Simulation summary

indium antimonide (InSb) (Cmcm), Co_In (site 1 of 2), 16.7% Co substitution by HSE06 (remark: doubtful: the cells may differ in a second way, such as a distortion that only some of them made, so their differences needn't come from the stated change) -> electronic density of states near the Fermi level (within about 0.4 eV) 0.350 states/eV per atom
Mg3Pb4Se7 (C2/m) by HSE12 -> calculated VBM–CBM gap 1.43 eV
half-Heusler TiPtGe (F-43m), Lu_Ti, on 1 of 8 sublattice sites by HSE06 -> calculated max. energy gap near EF 1.349 eV, calculated gap between the highest occupied and lowest unoccupied levels 0.000 eV
HfP2O6F2 (P-3m1) by r2SCAN+D3(BJ) -> heat of formation -2.99 eV atom⁻¹
CaMg5P4 (P-3m1) by PET-MAD-S 1.6+D3(BJ) (machine-learned potential) -> elastic stiffness coefficient c44 43.85 GPa, Poisson's ratio from the Hill-averaged bulk and shear moduli 0.230, longitudinal wave velocity of the polycrystalline aggregate 7.111 km s⁻¹, polycrystalline shear wave velocity 4.212 km s⁻¹, Debye temperature derived from elastic moduli 511.6 K
Ba3Si6N2O12 (P-3), C substituting for N, 1 in 4 by HSE06 -> calculated max. energy gap near EF 3.014 eV, calculated gap between the highest occupied and lowest unoccupied levels 2.824 eV, net spin magnetization integrated over the cell 1 μ_B, largest on-site spin moment 0.369 μ_B [lab value: undoped Ba3Si6N2O12 (P-3): optical gap = 5.25 eV (powder, Tauc plot with exponent 1/2, diffuse reflectance)]
IrCo2Pt(11-20) (R-3m), 4.0 Å thick film by r2SCAN -> electronic density of states near the Fermi level (within about 0.2 eV) 0.935 states/eV per atom, largest on-site spin moment 2.219 μ_B
Li2CdSiTe2Se2 (C2) by LDA -> longitudinal wave velocity of the polycrystalline aggregate 3.447 km s⁻¹, polycrystalline shear wave velocity 1.692 km s⁻¹, Debye temperature derived from elastic moduli 192.1 K